Calculated properties

Within PBEsol ΔSCF on HSE06 geometries, an O atom (bonded to 2 Si at 1.64 Å with an angle of 142°; 2.1 Å from the defect's centre; at the Si/SiO2 interface at the channel's lower face) at a Si dangling bond (backed by two Si and one O) with added Cl (charge 0; 0.4 Å into the amorphous SiO2 from the Si/SiO2 interface at the channel's lower face) in a stack of lanthanum-doped HfO2/SiO2 on (001) silicon (remark: atoms' shifts narrowly missed their lab check; one small model of the interface) is found to have a XPS binding-energy shift of O 1s from the same atom's defect-free value of 0.05 eV, an initial-state part of the defect-induced O 1s BE shift (same atom, with vs. without the defect) of 0.06 eV and a core-hole screening contribution to the O 1s shift with respect to the same atom in the absence of the defect of -0.01 eV.

An O atom (bonded to 4 Zn; 3.63 Å from the defect) at an O vacancy (charge +2; the missing O was bonded to 4 Zn; nearest metals Zn at 2.0 Å, Zn at 2.1 Å, Zn at 2.3 Å, Zn at 2.5 Å and Zn at 3.3 Å) in a-InZnO (In:Zn = 1:5) was studied in LAK on r²SCAN geometries (remark: such values missed their lab check; a learned potential made the glass; includes a lasting rearrangement of the glass), where its C_Q(¹⁷O) equals -2.55 MHz.

clean GaAs(110) with adsorbed WCl5 (coverage 0.74 per nm², intact) was studied in r²SCAN+rVV10 in VASP (remark: this method missed its lab check), where its E_ad (negative values indicate attraction to the surface) equals -1.75 eV.

hexafluorobutadiene adsorbed on GaN(0001), with NH2 on three in four of the top Ga atoms and NH3 on the rest (coverage 0.95 per nm², intact) was studied in ωB97M-V//r²SCAN+rVV10 (remark: not checked against measurements; the slab has an unscreened polarization field; at best metastable, as a reacted form is lower in r2SCAN+rVV10), where its E_ad (negative values indicate attraction to the surface) equals -0.47 eV.

Within r²SCAN+rVV10//rev-vdW-DF2, Si2H6* + Cl* → SiH3SiH2* + HCl* at the Si-terminated (110) facet of Mo3Si with 8.9 Cl per nm² already preadsorbed (1.35 nm² cell) (remark: not checked against measurements; an adsorbed state may be short-lived; the layer rearranges into a higher form than its reference, and a lower one may exist) is found to have a ΔE of reaction with adsorbates at infinite separation of 0.49 eV.

Within DD-r²SCAN, Be on Ga's site next to a vacancy of O in beta-Ga2O3 (C2/m) (in its lowest form at each charge) (remark: not checked against measurements) is found to have a lowest principal value of the force dipole tensor at defect charge q = +1, Fermi level at the top of the valence band (positive when it dilates the crystal) of -9.7 eV, an intermediate principal value of the force dipole tensor (elastic dipole, positive for dilation of the crystal) in the +1 charge state, E_F at the valence band top of -7.1 eV and a largest principal value of the elastic dipole tensor in charge state +1 with the Fermi level at the VBM (positive for lattice expansion) of 2.0 eV.

The etch step (*Ge)GeH3 + HF(g) + H2O(g) → *GeH + GeH3F(g) + H2O(g) (HF breaking the last Ge-Ge back bond, with H2O as the proton's relay) on Ge(111) surface with each topmost Ge atom bonded to one H atom (1.25 nm² cell) was studied in rev-vdW-DF2//r²SCAN+rVV10 (remark: r2SCAN+rVV10 missed its lab check on barriers), where its activation energy from the adsorbed state equals 1.42 eV, its transition-state energy minus the sum of the isolated reactant energies equals 0.74 eV and its energy barrier for the back reaction from the adsorbed product complex equals 1.06 eV.

The removal of one surface atom as NF3(g) on originally bare NbN(100) in which 2.6 N per nm² were replaced by 3 F apiece (0.78 nm² cell) was studied in r²SCAN+rVV10 (remark: not checked against measurements; an upper bound), where its minimum removal energy over the sites sampled, any ligands coming from the surface equals 13.46 eV.

An O atom (bonded to 2 Ga and 2 Zn; 3.07 Å from the defect) at an O vacancy (charge 0; the missing O was bonded to 2 Ga and 2 Zn; nearest metals Ga at 1.5 Å, Zn at 1.6 Å, Zn at 2.3 Å, Ga at 2.7 Å and Ga at 3.5 Å) in amorphous oxide with a metal composition of In:Ga:Zn = 1:3:6 was studied in LAK on r²SCAN geometries (remark: such values missed their lab check; a learned potential made the glass), where its C_Q(¹⁷O) equals -1.85 MHz.

Within r²SCAN+rVV10, Nb_6 on graphene (lowest form found, unreacted with the surface) (remark: this method missed its lab check; the program warned about an electronic state) is found to have a ΔE for detaching one adatom to infinite separation on the surface of 4.09 eV.

an adlayer of NH2 on Al-terminated D023-ZrAl3(110) (1.47 nm² cell) was studied in rev-vdW-DF2 (remark: the surface itself rearranges; may be far too high, as forms that rebuild the surface were set aside), where its work function Φ at 12.2 nm⁻² equals 2.12 eV, its mean net charge per adsorbate from Bader analysis, coverage 12.2 per nm² equals -0.90 e, its work function Φ at 14.3 nm⁻² equals 2.38 eV, its mean net charge per adsorbate from Bader analysis, coverage 14.3 per nm² equals -0.87 e, its work function Φ at 16.3 nm⁻² equals 2.32 eV and its mean net charge per adsorbate from Bader analysis, coverage 16.3 per nm² equals -0.85 e.

the Rh(111) surface step CH3CH2OH(a) → CH2CH2OH(a) + H(a) (1.9 MeCp/nm² preadsorbed) (1.57 nm² cell) was studied in r²SCAN+rVV10//rev-vdW-DF2 (remark: the same calculation in rev-vdW-DF2 missed its lab check on clean surfaces' barriers; the slab's lower magnetic state isn't used; it binds differently on the clean surface; the clean surface's cell may differ in width), where its transition-state destabilization relative to the clean surface, both energies referenced to the gas (positive = less stable) equals 0.26 eV.

The 15 non-hydroxyl O atoms (those within 4 Å of the defect) at interstitial H (charge +1; as a hydroxyl; nearest metals In at 2.5 Å, Zn at 2.5 Å, Zn at 2.8 Å, In at 2.9 Å and In at 3.0 Å) in amorphous oxide with a metal composition of In:Ga:Zn = 3:2:1 was studied in r²SCAN (remark: not checked against measurements; a learned potential made the glass; without the cell's charged background, about 0.2 eV higher per unit of positive charge), where its mean O 1s binding energy shift in the initial-state approximation, relative to the same atoms without the defect equals 0.10 eV.

hafnia (Pca21) (polar orthorhombic structure, axes b < c < a, in tension along [010], other stresses relaxed) was studied in r²SCAN, where its lateral strain ε_lat parallel to [100] at 1% axial extension equals -0.3 %, its lateral strain ε_lat parallel to [100] at 2.5% axial extension equals -0.8 %, its lateral strain ε_lat parallel to [100] at 5% axial extension equals -1.5 %, its lateral strain ε_lat parallel to [100] at 7.5% axial extension equals -2.1 %, its lateral strain ε_lat parallel to [100] at 10% axial extension equals -2.8 % and its lateral strain ε_lat parallel to [100] at 12.5% axial extension equals -3.6 %.

Within GGA-PBEsol, randomly placed V atoms on Ni sites in NiSi (Pnma) (12.0 per 100 lattice sites, or 24% of the Ni sites, begun with parallel moments) (remark: a cell changed shape, which a film might not allow) is found to have a theoretical density of 5.76 g/cm3 and a volume change relative to the perfect crystal with the same number of lattice sites (uncertainty at least 0.5 percentage points) of 3.5 %.

A Ga atom (bonded to 4 O at 1.83 to 1.86 Å) (the 3rd highest in coupling of 3 such) in amorphous oxide with a metal composition of In:Ga:Zn = 2:3:1 (defect-free, quenched sample 7) was studied in LAK on r²SCAN geometries (remark: such values missed their lab check; a learned potential made the glass), where its ⁷¹Ga QCC (C_Q) equals -7.5 MHz.

Within HSE06 on r²SCAN geometries, an O atom (bonded to 2 Ga and 1 Zn; 3.46 Å from the defect) at an O vacancy with one H 3.4 Å away (charge +1; as H on metal; the missing O was bonded to 2 Ga and 1 Zn; the metals nearest to the vacant site are Ga at 1.7 Å, Ga at 2.0 Å, Zn at 2.1 Å, Ga at 3.3 Å and Zn at 3.4 Å) in a-GaZnO (Ga:Zn = 2:1) (remark: such values missed their lab check; a learned potential made the glass) is found to have a C_Q(¹⁷O) of 5.70 MHz.

Within RPBE//rev-vdW-DF2, SiCl2OC(CH3)(CHC(CH3)(O)) adsorbed on Sc/Si-terminated ScSi(010) (axes c < a < b) (remark: the same calculation in rev-vdW-DF2 missed its lab check) is found to have a formation energy relative to CH4(g), H2O(g), SiH4(g), HCl(g) and H2(g) of 2.48 eV.

Within r²SCAN ΔSCF, an In atom (neighbours O at 2.09, 2.12, 2.22 and 2.31 Å; H at 1.75 Å; nearest metal In at 3.13 Å; 1.75 Å from the defect) at an O vacancy holding two H (charge +2; as one H on metal and a hydroxyl; the missing O was bonded to 3 In and 1 Zn; nearest metals Zn at 1.7 Å, In at 2.0 Å, In at 2.6 Å, In at 3.0 Å and In at 3.6 Å) in amorphous In-Zn oxide (In:Zn = 1:3) (remark: not checked against measurements; a learned potential made the glass; without the cell's charged background, about 0.2 eV higher per unit of positive charge) is found to have an In 3d chemical shift in binding energy, referenced to the average of all In sites in the defect-free film of -0.01 eV.

Within r²SCAN+rVV10, C2H6 adsorbed on amorphous Al2O3 with 7.2 F per nm² (coverage 0.90 per nm², intact) (remark: one small patch, and a learned potential made the glass; the surface is metastable, as it has a lower form) is found to have a shortest nonbonded H···Al distance between adsorbate H and surface Al of 2.24 Å, a largest adsorption-induced change in C-H bond length of 0.012 Å and a largest C-C bond length change, adsorbed minus free molecule of 0.000 Å.

an Ir atom inserted into amorphous Ta3N5 (Fermi level at mid-gap) was studied in r²SCAN (remark: not checked against measurements; a learned potential made the glass), where its minimum-energy charge state q equals 3 e.

Within GGA-PBEsol, chemical (antisite) disorder in molybdenum disilicide (I4/mmm) (long-range order parameter 0.76, where 1 is ordered and 0 random, begun with parallel moments) (remark: relaxed without spin) is found to have an average local moment magnitude of 0.00 μB and a maximum absolute atomic magnetic moment of 0.00 μB.

Within transition-state theory with Eckart tunneling on ωB97M-V//ωB97X-D3(BJ), the gas-phase reaction Hf(CH3O)(MeCp)2(CH3) + cyclo[OSiH2OSiH2] → Hf(OSiH2OSiH2(cyclo[C(CH3)CHCHCHCH]))(CH3O)(MeCp)(CH3) (second reactant: a molecular model of a siloxane ring of two Si; surface modeled: silica) (remark: not checked against measurements) is found to have a common logarithm of the limiting high-pressure reaction probability per collision at 100 °C of -15.3, a common logarithm of the limiting high-pressure reaction probability per collision at 200 °C of -13.3, a common logarithm of the limiting high-pressure reaction probability per collision at 300 °C of -12.0 and a common logarithm of the limiting high-pressure reaction probability per collision at 400 °C of -11.1.

a single Co atom adsorbed on Au(111) at a biaxial strain of −3% was studied in GGA-PBEsol (remark: the same calculation in r2SCAN+rVV10 missed its lab check on metal adatoms), where its adatom binding energy relative to the free atom (negative = bound) equals -3.203 eV.